Within LAK on r²SCAN geometries, Si₃Ge:N (P-4m2, [N] = 2.5×10²⁰ cm⁻³, 2.08% of Ge sites) (ordered alloy, neutral dopants (periodic supercell), pristine r2SCAN lattice, site symmetry C_s, spin-orbit coupling excluded) (remark: not checked against measurements; another form is close in energy, and other methods may prefer it) is found to have a magnetic moment per dopant of 1 μB, a magnetic moment on N of 0.06 μB and a magnetic moment on N's neighbors of 0.26 μB.
Within HSE06 on r²SCAN geometries, InAlP₂ (P-4m2) containing 1.4×10²¹ Ge atoms/cm³ in place of 12.5% of the Al atoms (non-SOC calculation, ordered alloy host at its undoped r2SCAN lattice constants, periodic neutral impurity array) (remark: not checked against measurements) is found to have a magnetic moment per dopant of 0.99 μB, a magnetic moment on Ge of 0.17 μB and a magnetic moment on Ge's neighbors of 0.30 μB.
Within TASK on r²SCAN geometries, GaP (F-43m) with C on 6.25% of the Ga sites (1.5×10²¹ cm⁻³) (periodic array of neutral dopants, at the undoped r2SCAN lattice, no spin-orbit coupling) (remark: not checked against measurements) is found to have a magnetic moment per dopant of 0.68 μB, a magnetic moment on C of 0.11 μB and a magnetic moment on C's neighbors of 0.16 μB.
Within TASK on r²SCAN geometries, O-doped AlP (F-43m, 3.8×10²⁰ cm⁻³, 1.56% of P sites substituted) (neutral impurities periodically arranged on sites of 3m symmetry, undoped crystal's r2SCAN cell dimensions, no spin-orbit interaction) (remark: not checked against measurements) is found to have a magnetic moment per dopant of 1 μB, a magnetic moment on O of 0.04 μB and a magnetic moment on O's neighbors of 0.22 μB.
In-doped ZnTe (F-43m, 6.25% of Zn sites substituted, 1.1×10²¹ cm⁻³) (neutral dopant repeated periodically, cell clamped at the dopant-free r2SCAN+rVV10 lattice, SO coupling ignored) was studied in HSE06 on r²SCAN geometries (remark: not checked against measurements; unreliable, as the coarse k-mesh may polarize the carriers falsely; its carriers are neither clearly free nor bound), where its magnetic moment per dopant equals 1 μB, its magnetic moment on In equals 0.28 μB and its magnetic moment on In's neighbors equals 0.42 μB.
hexagonal AlN (P63mc) with S substituting for 2.78% of the N atoms (1.3×10²¹ cm⁻³) (neutral dopant superlattice, lattice fixed at the undoped r2SCAN value, C_s site, without SOC) was studied in HSE06 on r²SCAN geometries (remark: not checked against measurements), where its magnetic moment per dopant equals 1 μB, its magnetic moment on S equals 0.00 μB and its magnetic moment on S's neighbors equals 0.11 μB.
Within r²SCAN on r²SCAN+rVV10 geometries, HfS2 (P-3m1) with Ta on 2.08% of the Hf sites (3.1×10²⁰ cm⁻³) (bulk layered crystal, periodic array of neutral dopants, at the undoped r2SCAN+rVV10 lattice, no spin-orbit coupling) (remark: not checked against measurements; its carriers are neither clearly free nor bound) is found to have a magnetic moment per dopant of 0.82 μB, a magnetic moment on Ta of 0.28 μB and a magnetic moment on Ta's neighbors of 0.01 μB.
rutile GeO₂:Mo (P42/mnm) with Mo_Ge on 2.08% of Ge sites, 7.5×10²⁰ cm⁻³ (non-SOC calculation, ordered array of neutral impurities, host at its undoped r2SCAN lattice constants) was studied in r²SCAN (remark: not checked against measurements), where its magnetic moment per dopant equals 2 μB, its magnetic moment on Mo equals 1.66 μB and its magnetic moment on Mo's neighbors equals 0.05 μB.
Si:V (Fd-3m, [V] = 7.7×10²⁰ cm⁻³, 1.56% of Si sites) (non-SOC calculation, ordered array of neutral impurities, host at its undoped r2SCAN lattice constants) was studied in TASK on r²SCAN geometries (remark: not checked against measurements; its carriers are neither clearly free nor bound), where its magnetic moment per dopant equals 2.98 μB, its magnetic moment on V equals 2.45 μB and its magnetic moment on V's neighbors equals -0.14 μB.
Si (Fd-3m) with Mg on 3.12% of the Si sites (1.5×10²¹ cm⁻³) (periodic array of neutral dopants, at the undoped r2SCAN lattice, no spin-orbit coupling) was studied in HSE06 on r²SCAN geometries (remark: not checked against measurements; unreliable, as the coarse k-mesh may polarize the carriers falsely; its carriers are neither clearly free nor bound), where its magnetic moment per dopant equals 2 μB, its magnetic moment on Mg equals 0.06 μB and its magnetic moment on Mg's neighbors equals 0.45 μB.
MgZnO₂ (Pmc2₁) with 6.25% Nb substitution for Mg (1.3×10²¹ cm⁻³) (non-SOC calculation, ordered alloy host at its undoped r2SCAN lattice constants, periodic neutral impurity array) was studied in HSE06 on r²SCAN geometries (remark: not checked against measurements; unreliable, as the coarse k-mesh may polarize the carriers falsely), where its magnetic moment per dopant equals 2.08 μB, its magnetic moment on Nb equals 1.51 μB and its magnetic moment on Nb's neighbors equals 0.09 μB.
2H-phase WSe₂ (P63/mmc) with 2.08% F-for-Se substitution (dopant concentration 6.7×10²⁰ cm⁻³) (bulk layered crystal, periodic neutral dopants, undoped r2SCAN+rVV10 lattice, site symmetry m, no SOC) was studied in TASK on r²SCAN+rVV10 geometries (remark: not checked against measurements; another form is close in energy, and other methods may prefer it), where its magnetic moment per dopant equals 1 μB, its magnetic moment on F equals 0.04 μB and its magnetic moment on F's neighbors equals 0.89 μB.